Task: estimate the r2SCAN+rVV10 result for the (103) surface of Sb2Te3 (Pnma).
Answer: surface energy 0.23 J/m²

Task: estimate the r2SCAN+rVV10 result for the (001) tetragonal scheelite BiO4V surface (I4_1/a, No. 88).
Answer: surface energy 0.63 J/m²

Task: estimate the r²SCAN result for the (123) Mg11Tm3 surface (Immm, No. 71).
Answer: surface energy 0.89 J/m²

Q: What does r²SCAN give for the (001) AgCaI3 surface (C2/m, No. 12)?
A: The surface energy is 0.02 J/m².

Q: What does r²SCAN give for the (124) surface of AgZn4Pd2AuO8 (Pmmm)?
A: The surface energy is 1.16 J/m².

Q: What does LDA give for the (331) surface of ErMgHg2 (Fm-3m)?
A: The surface energy is 1.21 J/m².

Q: What does r²SCAN give for the (201) surface of Zr4S5 (C2/m)?
A: The surface energy is 0.64 J/m².

Task: estimate the r2SCAN+rVV10 result for the (11-20) Ga3KP4Sn surface (P3m1, No. 156).
Answer: surface energy 0.98 J/m²